Computed values

| Formula | Symmetry | Functional | Result |
|---|---|---|---|
| Au6Zn2Ge | C2/m | r2SCAN | electric field gradient Vzz at Zn 3.72 ×10²¹ V/m²; η of the EFG at Zn 0.33; absolute value of the nuclear quadrupole coupling constant of zinc 11.0 MHz; maximum zinc nuclear quadrupole resonance (NQR) frequency 3.23 MHz; electric field gradient Vzz at Ge 10.2 ×10²¹ V/m²; η of the EFG at Ge 0.57 |
| La₂Pd₄Al₃ | Cmce | r2SCAN | electric field gradient Vzz at La 5.48 ×10²¹ V/m²; η of the EFG at La 0.41; absolute value of the nuclear quadrupole coupling constant of lanthanum 27.3 MHz; maximum lanthanum nuclear quadrupole resonance (NQR) frequency 5.74 MHz |
| Ce₂Cr₂Si₂C | C2/m | r2SCAN | electric field gradient Vzz at C -3.08 ×10²¹ V/m²; η of the EFG at C 0.38 |
| Ti₂ZnIn | P4/mmm | r2SCAN | electric field gradient Vzz at Ti 0.74 ×10²¹ V/m²; η of the EFG at Ti 0.81; absolute value of the nuclear quadrupole coupling constant of titanium 4.42 MHz; maximum titanium nuclear quadrupole resonance (NQR) frequency 0.879 MHz; electric field gradient Vzz at Zn -6.08 ×10²¹ V/m²; η of the EFG at Zn 0.00 |
| Y₄InCBi | Cmcm | r2SCAN | electric field gradient Vzz at In -4.34 ×10²¹ V/m²; η of the EFG at In 0.02; absolute value of the nuclear quadrupole coupling constant of indium 81.0 MHz; maximum indium nuclear quadrupole resonance (NQR) frequency 13.5 MHz; electric field gradient Vzz at C 0.95 ×10²¹ V/m²; η of the EFG at C 0.10 |
| CsTl₃U₂Te₆ | C2/m | r2SCAN+rVV10 | electric field gradient Vzz at Cs -9.03 ×10²¹ V/m²; η of the EFG at Cs 0.71; absolute value of the nuclear quadrupole coupling constant of cesium 0.749 MHz; maximum cesium nuclear quadrupole resonance (NQR) frequency 0.152 MHz |
| Ba₂AgGaN | P2₁/m | r2SCAN+rVV10 | electric field gradient Vzz at N -0.63 ×10²¹ V/m²; η of the EFG at N 0.63; absolute value of the nuclear quadrupole coupling constant of nitrogen 0.312 MHz; maximum nitrogen nuclear quadrupole resonance (NQR) frequency 0.283 MHz |
| CsAgLaBr₆ | C2 | r2SCAN+rVV10 | electric field gradient Vzz at Cs -4.10 ×10²¹ V/m²; η of the EFG at Cs 0.12; absolute value of the nuclear quadrupole coupling constant of cesium 0.340 MHz; maximum cesium nuclear quadrupole resonance (NQR) frequency 0.073 MHz; electric field gradient Vzz at Ag -2.80 ×10²¹ V/m²; η of the EFG at Ag 0.09 |
| C₈H₆Br₂HgN₄ | P2₁/c | r2SCAN+rVV10 | electric field gradient Vzz at Br 34.8 ×10²¹ V/m²; η of the EFG at Br 0.35; absolute value of the nuclear quadrupole coupling constant of bromine 260 MHz; maximum bromine nuclear quadrupole resonance (NQR) frequency 133 MHz |
| Ti₄InSn | C2/m | r2SCAN | electric field gradient Vzz at In 9.69 ×10²¹ V/m²; η of the EFG at In 0.47; absolute value of the nuclear quadrupole coupling constant of indium 181 MHz; maximum indium nuclear quadrupole resonance (NQR) frequency 29.6 MHz; electric field gradient Vzz at Sn 12.9 ×10²¹ V/m²; η of the EFG at Sn 0.07 |
| Ra₂NiPoO₆ | R-3m | r2SCAN+U | electric field gradient Vzz at Ni 0.73 ×10²¹ V/m²; η of the EFG at Ni 0.13; absolute value of the nuclear quadrupole coupling constant of nickel 2.87 MHz; maximum nickel nuclear quadrupole resonance (NQR) frequency 1.44 MHz |
| Mg₂CoNi₂Zn₅ | P4/mbm | r2SCAN | electric field gradient Vzz at Mg -2.34 ×10²¹ V/m²; η of the EFG at Mg 0.64; absolute value of the nuclear quadrupole coupling constant of magnesium 11.3 MHz; maximum magnesium nuclear quadrupole resonance (NQR) frequency 3.16 MHz; electric field gradient Vzz at Co 3.34 ×10²¹ V/m²; η of the EFG at Co 0.25 |
| Zr₆Fe₅Co | Immm | r2SCAN | electric field gradient Vzz at Co -1.05 ×10²¹ V/m²; η of the EFG at Co 0.11; absolute value of the nuclear quadrupole coupling constant of cobalt 10.7 MHz; maximum cobalt nuclear quadrupole resonance (NQR) frequency 2.29 MHz |
| Rb₂AgVTe₄ | Fddd | r2SCAN+rVV10 | electric field gradient Vzz at V 1.38 ×10²¹ V/m²; η of the EFG at V 0.66; absolute value of the nuclear quadrupole coupling constant of vanadium 1.73 MHz; maximum vanadium nuclear quadrupole resonance (NQR) frequency 0.354 MHz; electric field gradient Vzz at Te -12.6 ×10²¹ V/m²; η of the EFG at Te 0.65 |
| La₂RhSn₂ | C2/m | r2SCAN | electric field gradient Vzz at Rh 11.7 ×10²¹ V/m²; η of the EFG at Rh 0.77 |
| CoNbO₄ | C2/m | r2SCAN+U | electric field gradient Vzz at Co 3.45 ×10²¹ V/m²; η of the EFG at Co 0.42; absolute value of the nuclear quadrupole coupling constant of cobalt 35.0 MHz; maximum cobalt nuclear quadrupole resonance (NQR) frequency 7.37 MHz; electric field gradient Vzz at Nb 2.65 ×10²¹ V/m²; η of the EFG at Nb 0.22 |
| RbPb | I41/acd | r2SCAN | electric field gradient Vzz at Pb 17.8 ×10²¹ V/m²; η of the EFG at Pb 0.68 |
| Ca₂CuIrN₂ | Pmmm | r2SCAN | electric field gradient Vzz at Ca 3.35 ×10²¹ V/m²; η of the EFG at Ca 0.08; absolute value of the nuclear quadrupole coupling constant of calcium 3.31 MHz; maximum calcium nuclear quadrupole resonance (NQR) frequency 0.708 MHz; electric field gradient Vzz at Cu -9.55 ×10²¹ V/m²; η of the EFG at Cu 0.52 |
| V₂Si₂O₇ | P-1 | r2SCAN+U | electric field gradient Vzz at V -8.08 ×10²¹ V/m²; η of the EFG at V 0.75; absolute value of the nuclear quadrupole coupling constant of vanadium 10.2 MHz; maximum vanadium nuclear quadrupole resonance (NQR) frequency 2.05 MHz; electric field gradient Vzz at Si 1.93 ×10²¹ V/m²; η of the EFG at Si 0.52 |
| Zr₂Cu₃Ga₄ | Cmce | r2SCAN | electric field gradient Vzz at Zr 7.64 ×10²¹ V/m²; η of the EFG at Zr 0.48; absolute value of the nuclear quadrupole coupling constant of zirconium 32.5 MHz; maximum zirconium nuclear quadrupole resonance (NQR) frequency 9.37 MHz |
| C₃H₈AgN₅S₃ | C2/c | r2SCAN+rVV10 | electric field gradient Vzz at Ag -12.3 ×10²¹ V/m²; η of the EFG at Ag 0.96 |
| ZnSiAsP | I2₁2₁2₁ | r2SCAN | electric field gradient Vzz at Zn -1.33 ×10²¹ V/m²; η of the EFG at Zn 0.88; absolute value of the nuclear quadrupole coupling constant of zinc 3.93 MHz; maximum zinc nuclear quadrupole resonance (NQR) frequency 1.06 MHz; electric field gradient Vzz at Si 0.016 ×10²¹ V/m²; η of the EFG at Si 0.39 |
| Ta₃B₂P | P6₃/mmc | r2SCAN | electric field gradient Vzz at B 0.30 ×10²¹ V/m²; η of the EFG at B 0.00; absolute value of the nuclear quadrupole coupling constant of boron 0.294 MHz; maximum boron nuclear quadrupole resonance (NQR) frequency 0.147 MHz; electric field gradient Vzz at P -0.75 ×10²¹ V/m²; η of the EFG at P 0.00 |
| Ba₂SnS₄ | P2₁/m | r2SCAN+rVV10 | electric field gradient Vzz at Sn -1.98 ×10²¹ V/m²; η of the EFG at Sn 0.54 |